When Si on Hf's site next to a vacancy of O in monoclinic HfO2 (P21/c) (charge 0, at a 3-fold site of O, C1 symmetry, atom: the defect's Si, with 3 O as neighbours) is calculated with HSE06 at r2SCAN's lattice, the highest local vibrational mode (LVM) frequency with only this atom allowed to move is 493 1/cm.

When the B–F complex (B_Si–F_i) in elemental silicon (charge 0, C1 but nearly Cs symmetry, atom: the defect's B, with 4 Si as neighbours) is calculated with r2SCAN meta-GGA, the highest local vibrational mode (LVM) frequency with only this atom allowed to move is 622 1/cm, the ν̃_E (intermediate-stiffness axis, all other atoms fixed) is 569 1/cm and the ν̃_E (softest axis, all other atoms fixed) is 555 1/cm.

We ran r2SCAN meta-GGA on the O–O complex (O_i–O_i) in beta-trisilicon tetranitride (charge 0, C1 symmetry, atom: the defect's O with the longer distance to its nearest Si, with 2 Si as neighbours) (remark: further local modes may be missing) and found that its highest local vibrational mode (LVM) frequency with only this atom allowed to move is 921 1/cm, its ν̃_E (intermediate-stiffness axis, all other atoms fixed) is 537 1/cm and its ν̃_E (softest axis, all other atoms fixed) is 419 1/cm.

We ran r2SCAN meta-GGA on the Li–Li complex (Li_Ga–Li_i) in gallium(III) nitride (charge -1, Cs symmetry, atom: the defect's Li with the shorter distance to its nearest N, with 4 N and 1 Li as neighbours) (remark: further local modes may be missing) and found that its highest local vibrational mode (LVM) frequency with only this atom allowed to move is 721 1/cm, its ν̃_E (intermediate-stiffness axis, all other atoms fixed) is 379 1/cm and its ν̃_E (softest axis, all other atoms fixed) is 297 1/cm.

When the Cl–Mg complex (Cl_C–Mg_Si) in 4H-carborundum (4H polytype, charge -1, C1 symmetry, atom: the defect's Mg, with 3 C and 1 Cl as neighbours) is calculated with r2SCAN meta-GGA, the highest local vibrational mode (LVM) frequency with only this atom allowed to move is 453 1/cm, the ν̃_E (intermediate-stiffness axis, all other atoms fixed) is 442 1/cm and the ν̃_E (softest axis, all other atoms fixed) is 354 1/cm.

When the F–F complex (F_O–F_O) in sinoite (disilicon dinitride oxide) (charge 0, C1 symmetry, atom: the defect's F with the shorter distance to its nearest Si, with 1 Si as neighbours) is calculated with RPBE at r2SCAN's lattice, the highest local vibrational mode (LVM) frequency with only this atom allowed to move is 458 1/cm.

When the Al–vacancy complex (Al_Si–V_O) in quartz (silicon dioxide) (P3221) (charge +1, C1 symmetry, atom: the defect's Al, with 3 O as neighbours) is calculated with RPBE at r2SCAN's lattice, the highest local vibrational mode (LVM) frequency with only this atom allowed to move is 662 1/cm.

When the N–Nb complex (N_O–Nb_Zr) in baddeleyite (zirconium oxide) (charge 0, at a 4-fold site of O, C1 symmetry, atom: the defect's N, with 1 Nb, 3 Zr and 4 O as neighbours) is calculated with PBEsol at r2SCAN's lattice, the highest local vibrational mode (LVM) frequency with only this atom allowed to move is 661 1/cm.

We ran r2SCAN meta-GGA on the C–H complex (C_O–H_i) in sapphire (aluminium oxide) (charge +3, C1 symmetry, atom: the defect's C, with 1 H, 2 O and 2 Al as neighbours) and found that its highest local vibrational mode (LVM) frequency with only this atom allowed to move is 1096 1/cm, its ν̃_E (intermediate-stiffness axis, all other atoms fixed) is 800 1/cm and its ν̃_E (softest axis, all other atoms fixed) is 678 1/cm.